First-principles data

orthorhombic Ag3SbS4 in #31, ion: Ag, by: vacancy, directions: 1 by HSE06 (on a learned potential's structures, which DFT didn't relax again where its forces were small, with any size correction from that potential's own relaxations, and in HSE06's lattice) => HSE06 hybrid-functional diffusion barrier of silver vacancies along the easiest route 0.37 eV